Computed values

The (100) surface of cesium gold manganese bromide Cs2AuMnBr6 (I4/mmm) (15.4 Å thick film) was studied in DFT-HSE06, where its conduction band minimum below the vacuum level equals 5.5 eV.
Within HSE03, a (11-20)-oriented RbAlPH surface (P6_3mc) (4.0 Å thick film) is found to have a conduction band minimum below the vacuum level of 1.2 eV.
The (110) surface of nickel bismuth oxide NiBiO4 (I4_1md) (7.1 Å thick film) was studied in HISS (remark: doubtful: this k-mesh is coarse for a metal), where its conduction band minimum below the vacuum level equals 6.5 eV.
The (101) surface of barium aluminum silicide BaAl2Si2 (I4/mmm) (4.0 Å thick film) was studied in DFT-HSE06 (remark: doubtful), where its conduction band minimum below the vacuum level equals 4.6 eV.
A sheet of In2SeS (P63mc) (4 layers) was studied in MS-B86bl, where its conduction band minimum below the vacuum level equals 4.3 eV.
Within DFT-r2SCAN, a (010) film of SrSn2Se3 (about 11 Å thick (on the ordered crystal's own axes)) (remark: doubtful: this method may have relaxed the cell to another structure than the given one) is found to have a conduction band minimum below the vacuum level of 3.6 eV.
The (11-20) surface of cesium gallium bismuth hydride CsGaBiH (P3m1) (6.8 Å thick film) was studied in MGGAC, where its conduction band minimum below the vacuum level equals 2.4 eV.
Within DFT-HSE06, a (10-10)-oriented Na3Ba3AsSb2 surface (P-62m) (21.6 Å thick film) is found to have a conduction band minimum below the vacuum level of 2.1 eV.
A two-dimensional crystal of CdSn2O2Br2 (C2/m) (3 monolayers) was studied in DFT-HSE06, where its conduction band minimum below the vacuum level equals 3.4 eV.
a (010)-oriented Ga3Al2PAs4 surface (Cm) (6.0 Å thick film) was studied in DFT-PBEsol, where its conduction band minimum below the vacuum level equals 5.0 eV.
a (100)-oriented K2CdGeSe4 surface (I-42m) (11.9 Å thick film) was studied in WC, where its conduction band minimum below the vacuum level equals 3.6 eV.
Within DFT-PBEsol, a (010)-oriented Cu2CdGeS3Se surface (Cm) (3.9 Å thick film) is found to have a conduction band minimum below the vacuum level of 4.1 eV.
Within DFT-HSE06, the (100) surface of tantalum iridium oxide TaIrO4 (C2/m) (11.9 Å thick film) is found to have a conduction band minimum below the vacuum level of 4.7 eV.
Within DFT-HSE06, a (11-20)-oriented MgZn3SSe3 surface (P3m1) (7.9 Å thick film) is found to have a conduction band minimum below the vacuum level of 3.3 eV.
Br substituting for I in a sheet of ThNI (25% Br) was studied in DFT-PBEsol, where its conduction band minimum below the vacuum level equals 3.3 eV.
Within HISS, a (0001)-oriented rhombohedral neodymium oxyfluoride surface (13.0 Å thick film) is found to have a conduction band minimum below the vacuum level of 1.2 eV.
Within HSE12+SOC, a (110) slab of Zr-Au-Ga compound ZrAuGa (film thickness ~13 Å) is found to have a conduction band minimum below the vacuum level of 4.1 eV.
A (001) slab of silver chloride (roughly 8 Å in thickness, outermost Ag sites occupied by Na) was studied in BLYP, where its conduction band minimum below the vacuum level equals 3.3 eV.
Within DFT-PBEsol, a (010)-oriented Pb5S2SeTe2 surface (Imm2) (12.4 Å thick film) is found to have a conduction band minimum below the vacuum level of 3.5 eV.
Within TM, the (010) surface of francium lithium arsenide FrLi2As (Pmmn) (17.6 Å thick film) is found to have a conduction band minimum below the vacuum level of 2.1 eV.
The (11-20) surface of barium palladium oxide BaPdO3 (P6_3mc) (8.5 Å thick film) was studied in DFT-PBEsol, where its conduction band minimum below the vacuum level equals 4.0 eV.
The (001) surface of KAuI4 (P21/c) (6.8 Å film) was studied in DFT-PBEsol, where its conduction band minimum below the vacuum level equals 4.8 eV.
The (001) surface of thallium iron bromide TlFeBr4 (Pnna) (10.1 Å thick film) was studied in DFT-PBEsol (remark: not the ground state), where its conduction band minimum below the vacuum level equals 5.6 eV.
Within DFT-HSE06, Ge_Ga in a sheet of gallium aluminum selenide GaAlSe3 (1-in-6 replacement) (remark: doubtful) is found to have a conduction band minimum below the vacuum level of 4.7 eV.
A two-dimensional crystal of AuPS2 (Pm) (2 monolayers) was studied in MS-PBEl (remark: doubtful), where its conduction band minimum below the vacuum level equals 3.7 eV.
The (100) surface of Fr2MgF4 (I4/mmm) (8.4 Å film) was studied in DFT-r2SCAN, where its conduction band minimum below the vacuum level equals 0.8 eV.
Within DFT-HSE06, a (110)-oriented CsClF surface (I4/mmm) (9.0 Å thick film) is found to have a conduction band minimum below the vacuum level of 2.2 eV.
Within PBEsol+D3, the (001) surface of cesium mercury gallium telluride CsHg2GaTe4 (I222) (4.7 Å thick film) is found to have a conduction band minimum below the vacuum level of 3.1 eV.
a (11-20)-oriented NaGeP surface (P6_3mc) (3.6 Å thick film) was studied in DFT-HSE06, where its conduction band minimum below the vacuum level equals 2.5 eV.
The (010) surface of cadmium zinc telluride Cd2ZnTe3 (Cc) (6.7 Å thick film) was studied in WC, where its conduction band minimum below the vacuum level equals 3.6 eV.
Within HISS, the (100) surface of yttrium scandium nitride YSc2N3 (P2_1/m) (16.9 Å thick film) is found to have a conduction band minimum below the vacuum level of 2.5 eV.
Within DFT-r2SCAN, the (101) surface of barium zinc selenide BaZnSe2 (P4_2/m) (12.8 Å thick film) is found to have a conduction band minimum below the vacuum level of 3.0 eV.